Within DFT-PBE, CdGa₄As₄Se (space group Cm) is found to have a lattice constant a of 7.105 Å, a lattice constant b of 4.105 Å and a lattice constant c of 17.18 Å.